{"formula": "CuAl2Ga3O8", "sg": "R3m", "xc": "r2SCAN meta-GGA", "highest zone-centre vibration of the computed cell [cm⁻¹]": 747.1, "energy of mixing from CuGa5O8 and CuAl5O8 in the F-43m structure [meV/atom]": 32.95}
{"formula": "Sr2AsCl", "sg": "#166", "case": "+3% biaxial strain in the (0001) plane", "xc": "DFT (PBEsol)", "volume [Å³/atom]": 30.9}
{"formula": "RbK2AgO2", "sg": "#139", "xc": "HSE06 hybrid DFT", "mean electron effective mass [m_e]": 0.86}
{"formula": "SnGeBi2Te5", "sg": "R3m", "case": "+1.6% uniaxial strain along [1-100]", "xc": "r2SCAN0", "computed band gap [eV]": 0.83}
{"formula": "MgB2SeS3", "sg": "#8", "xc": "HSE06 hybrid DFT", "lattice constant a [Å]": 9.752, "lattice constant b [Å]": 5.264, "lattice constant c [Å]": 6.859, "density [g/cm³]": 2.870, "mean distance to the nearest neighbour [Å]": 2.032, "β of the conventional cell [°]": 133.4}
{"formula": "Ba2Sn3O8", "sg": "#12", "case": "-1.5% biaxial strain in the (001) plane", "xc": "HISS", "computed band gap [eV]": 4.98}
{"formula": "In3SbS3", "sg": "#8", "xc": "HSE06 hybrid DFT", "computed band gap [eV]": 0.64}
{"formula": "TaVCu6Zn4", "sg": "I4/mmm", "xc": "PBEsol+DMFT", "largest lasting moment of a d shell in the paramagnet [μB]": 0.560, "largest instantaneous moment of a d shell [μB]": 1.982, "mass enhancement of the quasiparticles": 1.192}
{"formula": "ScCu3In2O6", "sg": "#164", "xc": "evGW0@r2SCAN", "computed smallest direct gap [eV]": 2.616}
{"formula": "Rb2K3AuO2Te", "sg": "#25", "case": "on the lattice of Rb2K3AgO2Te", "xc": "DFT (PBEsol)", "remark": "without LO-TO splitting", "highest zone-center phonon frequency [cm-1]": 584}
{"formula": "GaAlN2", "sg": "#115", "case": "at 5 GPa", "xc": "DFT (PBEsol)", "computed band gap [eV]": 2.87}
{"formula": "L12 Ni3Sn", "sg": "Pm-3m", "xc": "PBEsol+DMFT", "largest lasting moment of a d shell in the paramagnet [μB]": 0.093, "largest instantaneous moment of a d shell [μB]": 0.986, "mass enhancement of the quasiparticles": 1.607}
{"formula": "ScTi4Cu", "sg": "#123", "xc": "DFT (PBEsol)", "elastic constant C33 [GPa]": 138.1, "elastic constant C44 [GPa]": 57.52, "Drude plasma energy (mean over directions) [eV]": 3.030, "Drude plasma energy (in the basal plane) [eV]": 3.232, "Drude plasma energy (along c) [eV]": 2.582, "resistivity times mean free path, ρλ (mean over directions) [10⁻¹⁶ Ω m²]": 14.19}
{"formula": "Hf5TiSn2", "sg": "I4/mmm", "xc": "DFT (PBEsol)", "volume [Å³/atom]": 20.4}
{"formula": "indium orthoniobate", "sg": "#13", "xc": "DD-r2SCANH", "computed band gap [eV]": 5.38}
{"formula": "nisbite (nickel diantimonide)", "xc": "DFT (PBEsol)", "elastic Debye temperature [K]": 291.3}
{"formula": "Sn4HfS4Se6", "sg": "P3m1", "xc": "rVV10", "hole mass (harmonic mean over directions) [m_e]": 0.699, "shear modulus (Hill average) [GPa]": 18.87, "Young's modulus (Hill average) [GPa]": 48.04, "elastic constant C11 [GPa]": 105.0, "elastic constant C12 [GPa]": 28.94}
{"formula": "Y3ScC2Se2", "sg": "#156", "xc": "PET-OMat-S (machine-learned potential)", "volume [Å³/atom]": 19.4}
{"formula": "BaAg2Sn2", "sg": "#139", "xc": "PET-OMAD-S (machine-learned potential)", "remark": "without LO-TO splitting", "highest zone-center phonon frequency [cm-1]": 157}
{"formula": "Cs2Al2SeS3", "sg": "Pm", "xc": "DFT (PBEsol)", "formation energy [eV/atom]": -1.30}
{"formula": "Nb2Ta", "sg": "C2/m", "xc": "MACE-MPA-0 (machine-learned potential)", "lowest optical phonon at the zone centre (negative if imaginary) [cm⁻¹]": 138.7}
{"formula": "ZnPb4Se2Te3", "sg": "#119", "case": "on the lattice of ZnHg4Se2Te3", "xc": "DFT (PBEsol)", "remark": "without LO-TO splitting", "highest zone-center phonon frequency [cm-1]": 251}
{"formula": "In2Sc3N5", "sg": "#12", "case": "on the lattice of Y2Sc3N5", "xc": "HSE06 hybrid DFT", "remark": "without LO-TO splitting", "highest zone-center phonon frequency [cm-1]": 561}
{"formula": "Al3BN2P2", "sg": "#8", "xc": "PET-OMat-S (machine-learned potential)", "lowest optical phonon at the zone centre (negative if imaginary) [cm⁻¹]": 154.5}